Computed values

compound & system & method & remark & result \\
\hline
AlF$_{3}$_ads → AlF$_{2}$_ads + F_ads on aluminum-terminated Al$_{3}$Ti(110) & - & harmonic transition-state theory on r²SCAN+rVV10//rev-vdW-DF2 & the same calculation in rev-vdW-DF2 missed its lab check on barriers & 200 °C forward rate constant, log10(k/s⁻¹) 5.0; 300 °C forward rate constant, log10(k/s⁻¹) 6.4; 400 °C forward rate constant, log10(k/s⁻¹) 7.5; log10 of the reverse reaction rate per site in s⁻¹ at unit coverages and 300 °C 11.0; log₁₀ of the surface reaction probability per collision from the gas phase at 300 °C 0.0 \\
process MoO(NH)(a) → Mo(OH)N(a) on a β-Mo$_{2}$N(001) slab terminated by Mo/N & - & harmonic transition-state theory on r²SCAN+rVV10//rev-vdW-DF2 & the same calculation in rev-vdW-DF2 missed its lab check on barriers & 200 °C forward rate constant, log10(k/s⁻¹) -16.0; 300 °C forward rate constant, log10(k/s⁻¹) -10.8; 400 °C forward rate constant, log10(k/s⁻¹) -7.2; log10(k$_{rev}$/s⁻¹) at 300 °C -4.3 \\
the reaction CH2NH* → CHNH* + H* on Co(0001) & - & harmonic transition-state theory on r²SCAN+rVV10//rev-vdW-DF2 & the same calculation in rev-vdW-DF2 missed its lab check on barriers & 200 °C forward rate constant, log10(k/s⁻¹) 10.7; 300 °C forward rate constant, log10(k/s⁻¹) 11.1; 400 °C forward rate constant, log10(k/s⁻¹) 11.5; log10 of the reverse reaction rate per site in s⁻¹ at unit coverages and 300 °C 6.9; log₁₀ of the surface reaction probability per collision from the gas phase at 300 °C 0.0 \\
the reaction Ti(N(CH3)2)2(Cp)* → Ti(N(CH3)2)(Cp)* + N(CH3)2* on Al-terminated γ-TiAl(110) & - & harmonic transition-state theory on RPBE//rev-vdW-DF2 & may include the slab's own magnetism; the program warned about an electronic state & 200 °C forward rate constant, log10(k/s⁻¹) 9.5; 300 °C forward rate constant, log10(k/s⁻¹) 10.1; 400 °C forward rate constant, log10(k/s⁻¹) 10.6; log10 of the reverse reaction rate per site in s⁻¹ at unit coverages and 300 °C 4.4 \\
SiO* + * → O* + Si* on Al-terminated RuAl(100), with * a surface site & - & harmonic transition-state theory on rev-vdW-DF2 & this method missed its lab check on barriers & 200 °C forward rate constant, log10(k/s⁻¹) 2.7; 300 °C forward rate constant, log10(k/s⁻¹) 4.5; 400 °C forward rate constant, log10(k/s⁻¹) 5.7; log10 of the reverse reaction rate per site in s⁻¹ at unit coverages and 300 °C 5.2; log₁₀ of the surface reaction probability per collision from the gas phase at 300 °C 0.0 \\
SiCl$_{2}$* → SiCl* + Cl* on Mo(110) & - & harmonic transition-state theory on r²SCAN+rVV10//rev-vdW-DF2 & the same calculation in rev-vdW-DF2 missed its lab check on barriers; further bonds break past the saddle & 200 °C forward rate constant, log10(k/s⁻¹) 12.3; 300 °C forward rate constant, log10(k/s⁻¹) 12.4; 400 °C forward rate constant, log10(k/s⁻¹) 12.4; log10 of the reverse reaction rate per site in s⁻¹ at unit coverages and 300 °C -0.5; log₁₀ of the surface reaction probability per collision from the gas phase at 300 °C 0.0 \\
breakdown of CHCCCHCHC already adsorbed on iridium (211) into CCHCHC* and CHC* & - & harmonic transition-state theory on r²SCAN+rVV10//rev-vdW-DF2 & the same calculation in rev-vdW-DF2 missed its lab check on barriers & 200 °C forward rate constant, log10(k/s⁻¹) 1.9; 300 °C forward rate constant, log10(k/s⁻¹) 3.9; 400 °C forward rate constant, log10(k/s⁻¹) 5.3; log10 of the reverse reaction rate per site in s⁻¹ at unit coverages and 300 °C -1.6 \\
CH$_{2}$CCHC(a) → CH$_{2}$CCC(a) + H(a) on CoSi(100)-Co/Si & - & harmonic transition-state theory on optB88-vdW//rev-vdW-DF2 & the same calculation in rev-vdW-DF2 missed its lab check on barriers & 200 °C forward rate constant, log10(k/s⁻¹) 1.3; 300 °C forward rate constant, log10(k/s⁻¹) 3.4; 400 °C forward rate constant, log10(k/s⁻¹) 4.9; log10 of the reverse reaction rate per site in s⁻¹ at unit coverages and 300 °C 8.5 \\
reaction Ru(chd)* → Ru* + chd* on Ru(10-11) & chd: 1,3-cyclohexadiene & harmonic transition-state theory on r²SCAN+rVV10//rev-vdW-DF2 & the same calculation in rev-vdW-DF2 missed its lab check on barriers; DFT didn't follow the whole path & 200 °C forward rate constant, log10(k/s⁻¹) 0.3; 300 °C forward rate constant, log10(k/s⁻¹) 2.5; 400 °C forward rate constant, log10(k/s⁻¹) 4.0; log10 of the reverse reaction rate per site in s⁻¹ at unit coverages and 300 °C 0.6 \\
reaction Cu(acac)2* → Cu(CH3C(O)CHC(CH2)O)(acac)* + H* on Al-terminated θ-CuAl2(001) precovered with 15.9 Al per nm² & 1.83 nm² cell, acac: acetylacetonate & harmonic transition-state theory on optB88-vdW//rev-vdW-DF2 & the same calculation in rev-vdW-DF2 missed its lab check on clean surfaces' barriers; a bond is so stretched that an adsorbate may be little more than its pieces; an adsorbed state may be short-lived; it may split as it lands; may be too fast, as any rise to the separated fragments isn't counted & 200 °C forward rate constant, log10(k/s⁻¹) 0.2; 300 °C forward rate constant, log10(k/s⁻¹) 2.2; 400 °C forward rate constant, log10(k/s⁻¹) 3.7 \\
the reaction Rh(MeCp)(chd)* + O* → Rh(cyclo[CH2CHCHCHCHCH])(MeCp)* + OH* on Rh(111) & chd: 1,3-cyclohexadiene & harmonic transition-state theory on r²SCAN+rVV10//rev-vdW-DF2 & the same calculation in rev-vdW-DF2 missed its lab check on barriers; the slab's lower magnetic state isn't used & log10 k$_{fwd}$ (s⁻¹ per site, unit coverages) at 200 °C -0.4; log10 k$_{fwd}$ (s⁻¹ per site, unit coverages) at 300 °C 1.9; log10 k$_{fwd}$ (s⁻¹ per site, unit coverages) at 400 °C 3.5; log10 of the reverse reaction rate per site in s⁻¹ at unit coverages and 300 °C -18.3 \\
the reaction WO2(C2H5)Cl* → WO2(C2H4)Cl* + H* on W(110) & - & harmonic transition-state theory on RPBE//rev-vdW-DF2 & - & 200 °C forward rate constant, log10(k/s⁻¹) -2.5; 300 °C forward rate constant, log10(k/s⁻¹) 0.1; 400 °C forward rate constant, log10(k/s⁻¹) 1.9; log10 of the reverse reaction rate per site in s⁻¹ at unit coverages and 300 °C -1.6 \\
the reaction H2* → 2 H* on Ni(111) & - & harmonic transition-state theory on RPBE//rev-vdW-DF2 & it probably has a faster way to split & 200 °C forward rate constant, log10(k/s⁻¹) 12.9; 300 °C forward rate constant, log10(k/s⁻¹) 13.0; 400 °C forward rate constant, log10(k/s⁻¹) 13.0; log10 of the reverse reaction rate per site in s⁻¹ at unit coverages and 300 °C 7.3; log₁₀ of the surface reaction probability per collision from the gas phase at 300 °C -1.4 \\
the reaction tmm* → CH2C(CH)CH2* + H* on Si-terminated tetragonal MoSi2(112) & tmm: trimethylenemethane & harmonic transition-state theory on RPBE//rev-vdW-DF2 & - & 200 °C forward rate constant, log10(k/s⁻¹) -1.0; 300 °C forward rate constant, log10(k/s⁻¹) 1.4; 400 °C forward rate constant, log10(k/s⁻¹) 3.1; log10 of the reverse reaction rate per site in s⁻¹ at unit coverages and 300 °C 3.9 \\
the reaction Al(CH3)2F* → Al(CH3)2* + F* on Al/Ir-terminated IrAl(110) & - & harmonic transition-state theory on RPBE//rev-vdW-DF2 & - & 200 °C forward rate constant, log10(k/s⁻¹) 0.2; 300 °C forward rate constant, log10(k/s⁻¹) 2.4; 400 °C forward rate constant, log10(k/s⁻¹) 4.0; log10 of the reverse reaction rate per site in s⁻¹ at unit coverages and 300 °C 8.8; log₁₀ of the surface reaction probability per collision from the gas phase at 300 °C -7.3 \\
Ti(NH$_{2}$)I$_{2}$(a) → Ti(NH$_{2}$)I(a) + I(a) on TiN(100)-N/Ti & - & harmonic transition-state theory on r²SCAN+rVV10//rev-vdW-DF2 & the same calculation in rev-vdW-DF2 missed its lab check on barriers & 200 °C forward rate constant, log10(k/s⁻¹) 6.8; 300 °C forward rate constant, log10(k/s⁻¹) 7.8; 400 °C forward rate constant, log10(k/s⁻¹) 8.5; log10 of the reverse reaction rate per site in s⁻¹ at unit coverages and 300 °C 12.0 \\
surface reaction COH_ads → OH_ads + C$_{ads}$ at the Si-terminated (10$\bar{1}$2) surface of TaSi$_{2}$ & - & harmonic transition-state theory on r²SCAN+rVV10//rev-vdW-DF2 & the same calculation in rev-vdW-DF2 missed its lab check on barriers & 200 °C forward rate constant, log10(k/s⁻¹) 5.6; 300 °C forward rate constant, log10(k/s⁻¹) 6.8; 400 °C forward rate constant, log10(k/s⁻¹) 7.6 \\
the reaction CCHCHCHCHC* → CCHCHCCHC* + H* on Si-terminated C54-TiSi2(111) & - & harmonic transition-state theory on rev-vdW-DF2 & this method missed its lab check on barriers; the surface itself rearranges; the barrier may be far too high, as the path may not begin at the reactant's lowest pose & 200 °C forward rate constant, log10(k/s⁻¹) 1.3; 300 °C forward rate constant, log10(k/s⁻¹) 3.3; 400 °C forward rate constant, log10(k/s⁻¹) 4.7; log10 of the reverse reaction rate per site in s⁻¹ at unit coverages and 300 °C 1.2 \\
CH$_{3}$N(CH$_{3}$)CH$_{2}$C(CH$_{3}$)O* -> CH$_{3}$N(CH$_{3}$)CH$_{2}$C(CH$_{2}$)O* + H* on δ-Ni$_{2}$Si(100) with Ni termination, in the b < a < c setting & - & harmonic transition-state theory on r²SCAN+rVV10//rev-vdW-DF2 & the same calculation in rev-vdW-DF2 missed its lab check on barriers & 200 °C forward rate constant, log10(k/s⁻¹) 9.5; 300 °C forward rate constant, log10(k/s⁻¹) 9.9; 400 °C forward rate constant, log10(k/s⁻¹) 10.3; log10 of the reverse reaction rate per site in s⁻¹ at unit coverages and 300 °C 8.0; log₁₀ of the surface reaction probability per collision from the gas phase at 300 °C 0.0 \\
NiI$_{2}$(a) → NiI(a) + I(a) on NiAl(110)-Al/Ni & - & harmonic transition-state theory on rev-vdW-DF2 & this method missed its lab check on barriers & 200 °C forward rate constant, log10(k/s⁻¹) 8.3; 300 °C forward rate constant, log10(k/s⁻¹) 9.1; 400 °C forward rate constant, log10(k/s⁻¹) 9.6; log10 of the reverse reaction rate per site in s⁻¹ at unit coverages and 300 °C 11.1 \\
CH$_{2}$NH$_{2}$(a) → CH$_{2}$NH(a) + H(a) on NiSi(111)-Ni/Si & - & harmonic transition-state theory on r²SCAN+rVV10//rev-vdW-DF2 & the same calculation in rev-vdW-DF2 missed its lab check on barriers & 200 °C forward rate constant, log10(k/s⁻¹) 7.1; 300 °C forward rate constant, log10(k/s⁻¹) 8.0; 400 °C forward rate constant, log10(k/s⁻¹) 8.7; log10 of the reverse reaction rate per site in s⁻¹ at unit coverages and 300 °C 0.9 \\
step in which adsorbed Al(CH$_{3}$)$_{3}$ and adsorbed TaI$_{5}$ react to give adsorbed Al(CH$_{3}$)$_{3}$I and adsorbed TaI$_{4}$ on Al-terminated Al$_{3}$Ta(110) & - & harmonic transition-state theory on optB88-vdW//rev-vdW-DF2 & the same calculation in rev-vdW-DF2 missed its lab check on barriers; only an estimate, as no saddle converged; further bonds break past the saddle & log10 k$_{fwd}$ (s⁻¹ per site, unit coverages) at 200 °C 7.5; log10 k$_{fwd}$ (s⁻¹ per site, unit coverages) at 300 °C 8.3; log10 k$_{fwd}$ (s⁻¹ per site, unit coverages) at 400 °C 8.8; log10 of the reverse reaction rate per site in s⁻¹ at unit coverages and 300 °C -1.6 \\
reaction ZrI3* → ZrI2* + I* on Si-terminated ZrSi2(021) (axes c < a < b) & - & harmonic transition-state theory on r²SCAN+rVV10//rev-vdW-DF2 & the same calculation in rev-vdW-DF2 missed its lab check on barriers & 200 °C forward rate constant, log10(k/s⁻¹) 7.1; 300 °C forward rate constant, log10(k/s⁻¹) 8.0; 400 °C forward rate constant, log10(k/s⁻¹) 8.7; log10 of the reverse reaction rate per site in s⁻¹ at unit coverages and 300 °C 5.9 \\
the reaction SiF2N(CH3)2* → SiFN(CH3)2* + F* on Si-terminated MnP-type RhSi(011) (axes b < a < c) & - & harmonic transition-state theory on rev-vdW-DF2 & this method missed its lab check on barriers & 200 °C forward rate constant, log10(k/s⁻¹) 6.3; 300 °C forward rate constant, log10(k/s⁻¹) 7.4; 400 °C forward rate constant, log10(k/s⁻¹) 8.2; log10 of the reverse reaction rate per site in s⁻¹ at unit coverages and 300 °C 6.4 \\